DFT results

| Crystal | Space group | Case | Functional | Remark | Conduction band minimum below the vacuum level [eV] |
|---|---|---|---|---|---|
| K₂CdSiTe₄ | - | (100)-oriented slab, thickness t ≈ 13 Å (ordered-cell indices), Se substitution at the outermost Te sites | rVV10 | - | 3.82 |
| LaBiO₂Se | #11 | (010) slab, 8.1 Å thick layer | HSE12s | - | 1.75 |
| Li₂MgTiO₄ | #119 | (100) slab, 8.1 Å thick layer | DFT (PBEsol) | - | 2.66 |
| AgP₃O₈ | #12 | (110) slab, 4.1 Å thick layer | HISS | - | 2.76 |
| AgZn₂BO₄ | #121 | (100) slab, 9.5 Å thick layer | HLE17 | - | 6.20 |
| ordered Mg₀.₅Cd₀.₅Te | #31 | (110) slab, 11.9 Å thick layer | vdW-DF3-opt1 | - | 4.02 |
| InGaS2 | P21/m | (010) surface, 11.0 Å film | TASK | - | 2.87 |
| B2NP | Pmn21 | (100) surface, 12.9 Å film | r2SCAN meta-GGA | - | 3.81 |
| Ge₈S₃Se₃Te₂ | #8 | 2D sheet, 2 monolayers | MS1 | doubtful | 3.52 |
| MgGeF4 | P1 | sheet, 2 layers | HSE06 hybrid DFT | - | 1.57 |
| wurtzite MgS | P63mc | (11-20) surface, 6.0 Å film | r2SCAN meta-GGA | - | 2.56 |
| CdGe₂O₅ | #2 | (010) slab, 9.9 Å thick layer | HSE06 hybrid DFT | - | 4.50 |